{"formula": "L12 trinickel silicide", "xc": "AM05", "mean Fermi velocity [10⁵ m/s]": 1.672}
{"formula": "VTaB2", "sg": "P-6m2", "case": "on the lattice of VTaC2", "xc": "DFT (PBEsol)", "mean Fermi velocity [10⁵ m/s]": 4.351, "Drude plasma energy (mean over directions) [eV]": 2.751, "Drude plasma energy (in the basal plane) [eV]": 2.242, "Drude plasma energy (along c) [eV]": 3.558, "resistivity times mean free path, ρλ (mean over directions) [10⁻¹⁶ Ω m²]": 32.83, "resistivity times mean free path, ρλ (in the basal plane) [10⁻¹⁶ Ω m²]": 45.56}
{"formula": "B2 CuPd", "case": "under biaxial strain of +1.5% in the (110) plane", "xc": "DFT (PBEsol)", "mean Fermi velocity [10⁵ m/s]": 3.739, "Drude plasma energy (mean over directions) [eV]": 5.910, "resistivity times mean free path, ρλ (mean over directions) [10⁻¹⁶ Ω m²]": 8.631, "energy relative to the unstrained cell [meV/atom]": 5.376, "mean in-plane stress, positive in tension [GPa]": 4.217}
{"formula": "AgAl", "sg": "P-3m1", "xc": "DFT (PBE)", "mean Fermi velocity [10⁵ m/s]": 9.006}
{"formula": "α-Ta2C", "sg": "P-3m1", "case": "+1% uniaxial strain along [0001]", "xc": "r2SCAN meta-GGA", "remark": "doubtful", "mean Fermi velocity [10⁵ m/s]": 4.463}
{"formula": "L12 GeNi₃", "sg": "Pm-3m", "xc": "r2SCAN meta-GGA", "mean Fermi velocity [10⁵ m/s]": 1.678, "Drude plasma energy (mean over directions) [eV]": 1.907, "resistivity times mean free path, ρλ (mean over directions) [10⁻¹⁶ Ω m²]": 23.81}
{"formula": "hcp zinc", "xc": "DFT (PBE)", "remark": "doubtful", "mean Fermi velocity [10⁵ m/s]": 13.88}
{"formula": "CrB-type CaSi", "sg": "Cmcm", "xc": "DFT (PBEsol)", "remark": "doubtful", "mean Fermi velocity [10⁵ m/s]": 3.463}
{"formula": "hcp rhenium", "case": "under biaxial strain of -1.2% in the (0001) plane", "xc": "r2SCAN meta-GGA", "remark": "doubtful", "mean Fermi velocity [10⁵ m/s]": 5.707}
{"formula": "B2 AlIr", "xc": "DFT (PBEsol)", "mean Fermi velocity [10⁵ m/s]": 4.593, "shear modulus (Hill average) [GPa]": 99.13, "Young's modulus (Hill average) [GPa]": 262.5, "elastic constant C11 [GPa]": 328.4, "elastic constant C12 [GPa]": 208.7, "elastic constant C44 [GPa]": 139.0}
{"formula": "L12 LaPd3", "sg": "Pm-3m", "xc": "r2SCAN meta-GGA", "mean Fermi velocity [10⁵ m/s]": 7.815, "Drude plasma energy (mean over directions) [eV]": 4.620, "resistivity times mean free path, ρλ (mean over directions) [10⁻¹⁶ Ω m²]": 18.86}
{"formula": "In2NSb", "sg": "R3m", "xc": "r2SCAN meta-GGA", "remark": "doubtful", "mean Fermi velocity [10⁵ m/s]": 5.084}
{"formula": "L12 Al₃Lu", "xc": "DFT (PBE)", "remark": "doubtful", "mean Fermi velocity [10⁵ m/s]": 7.528}
{"formula": "WC-type zirconium monotelluride", "case": "uniaxial ε_[0001] = +2.4%, ε⊥ = 0", "xc": "DFT (PBE)", "mean Fermi velocity [10⁵ m/s]": 2.615, "energy relative to the unstrained cell [meV/atom]": 7.626, "uniaxial stress, positive in tension [GPa]": 4.160}
{"formula": "CNTiW", "sg": "P4/mmm", "xc": "DFT (PBE)", "remark": "doubtful", "mean Fermi velocity [10⁵ m/s]": 6.608}
{"formula": "L11 CuPt", "sg": "R-3m", "xc": "DFT-LDA", "mean Fermi velocity [10⁵ m/s]": 7.923, "Drude plasma energy (mean over directions) [eV]": 7.293, "Drude plasma energy (in the basal plane) [eV]": 8.154, "Drude plasma energy (along c) [eV]": 5.157, "resistivity times mean free path, ρλ (mean over directions) [10⁻¹⁶ Ω m²]": 7.939, "resistivity times mean free path, ρλ (in the basal plane) [10⁻¹⁶ Ω m²]": 6.502}
{"formula": "L10 CuNi", "sg": "P4/mmm", "xc": "DFT-LDA", "mean Fermi velocity [10⁵ m/s]": 2.975, "Drude plasma energy (mean over directions) [eV]": 5.890, "Drude plasma energy (in the basal plane) [eV]": 6.154, "Drude plasma energy (along c) [eV]": 5.324, "resistivity times mean free path, ρλ (mean over directions) [10⁻¹⁶ Ω m²]": 6.642, "resistivity times mean free path, ρλ (in the basal plane) [10⁻¹⁶ Ω m²]": 5.893}
{"formula": "TiCd", "sg": "P4/nmm", "xc": "DFT (PBEsol)", "remark": "doubtful", "mean Fermi velocity [10⁵ m/s]": 3.747}
{"formula": "NbIr", "sg": "Pmma", "case": "on the lattice of WIr", "xc": "DFT-LDA", "remark": "doubtful", "mean Fermi velocity [10⁵ m/s]": 4.558}
{"formula": "AgAl₃", "sg": "Pm-3m", "case": "keeping the CuAl₃ lattice", "xc": "DFT-LDA", "remark": "doubtful", "mean Fermi velocity [10⁵ m/s]": 12.82}
{"formula": "L12 Ga₃Sc", "sg": "Pm-3m", "xc": "DFT (PBEsol)", "remark": "doubtful", "mean Fermi velocity [10⁵ m/s]": 6.178}
{"formula": "Ag₃Sb", "sg": "P-3m1", "xc": "DFT (PBE)", "remark": "doubtful", "mean Fermi velocity [10⁵ m/s]": 11.26}
{"formula": "D022 vanadium trialuminide", "case": "ε_[110] = +1.5%, uniaxial", "xc": "r2SCAN+D3(BJ)-ATM", "mean Fermi velocity [10⁵ m/s]": 2.234, "energy relative to the unstrained cell [meV/atom]": 3.105, "uniaxial stress, positive in tension [GPa]": 4.536}
{"formula": "Au₃Cu", "sg": "Pm-3m", "xc": "DFT (PBEsol)", "mean Fermi velocity [10⁵ m/s]": 8.259, "shear modulus (Hill average) [GPa]": 36.56, "Young's modulus (Hill average) [GPa]": 102.5, "elastic constant C11 [GPa]": 205.1, "elastic constant C12 [GPa]": 160.3, "elastic constant C44 [GPa]": 50.78}
{"formula": "face-centered cubic aluminum", "xc": "DFT (PBE)", "remark": "doubtful", "mean Fermi velocity [10⁵ m/s]": 14.51}
{"formula": "α-Zr", "sg": "P63/mmc", "xc": "DFT (PBEsol)", "remark": "doubtful", "mean Fermi velocity [10⁵ m/s]": 3.086}
{"formula": "copper dialuminide", "sg": "P-3m1", "xc": "RPBE", "remark": "doubtful", "mean Fermi velocity [10⁵ m/s]": 9.564}
{"formula": "AgCu₂Ni", "sg": "I4/mmm", "xc": "r2SCAN meta-GGA", "mean Fermi velocity [10⁵ m/s]": 6.117, "shear modulus (Hill average) [GPa]": 48.16, "Young's modulus (Hill average) [GPa]": 131.1, "elastic constant C11 [GPa]": 191.4, "elastic constant C12 [GPa]": 135.0, "elastic constant C13 [GPa]": 143.9}
{"formula": "MoTaW₂", "sg": "P4/mmm", "xc": "r2SCAN meta-GGA", "remark": "doubtful", "mean Fermi velocity [10⁵ m/s]": 8.051}
{"formula": "Ga₂Y", "sg": "P6/mmm", "case": "under biaxial strain of -1.5% in the (11-20) plane", "xc": "optB86b-vdW", "mean Fermi velocity [10⁵ m/s]": 6.271}
{"formula": "HfAu2Al", "sg": "Fm-3m", "xc": "MS2", "remark": "doubtful", "mean Fermi velocity [10⁵ m/s]": 8.142}
{"formula": "hcp Mg", "sg": "P63/mmc", "xc": "DFT (PBE)", "remark": "doubtful", "mean Fermi velocity [10⁵ m/s]": 9.203}